AuCs4Cl3 (space group Cmmm)
functional: HSE06
theoretical minimum direct energy gap: 4.11 eV
theoretical band-gap energy (incl. SOC): 3.93 eV

Sc15Mg8BiO32 (space group R-3m)
functional: r²SCAN0
net magnetic moment μ: 0.00 Bohr magnetons per atom

Ni9CuO10 (120) (space group P-1)
functional: r²SCAN
E_ads of H2O (r2SCAN): -0.64 eV
E_ads of NH3 (r2SCAN): -0.91 eV
adsorption energy of H2O relative to that of NH3 at the r²SCAN level: 0.272 eV

CuHfSi2 (space group P4/nmm), start: r²SCAN
functional: G0W0 from r²SCAN
quasiparticle residue Z_F at the Fermi surface in G₀W₀ starting from r2SCAN: 0.73
G0W0 band narrowing at the Fermi level (r2SCAN starting point): 3 %
r2SCAN+G0W0 occupied QP bandwidth: 12.09 eV

double perovskite Ti2MnCaO6 (space group P42mc)
functional: r²SCAN+U
theoretical energy band gap: 1.73 eV

C15 Co2Y, V_Y^× center, in the yttrium-rich limit
functional: r²SCAN
ΔE_f: 0.78 eV

Mg3BaLi2 (space group P6/mmm)
functional: r²SCAN+rVV10
shear modulus μ: 11 GPa
E: 29 GPa

HfTl2Te3 (001) (space group P21/m)
functional: r²SCAN
ionisation energy: 3.95 eV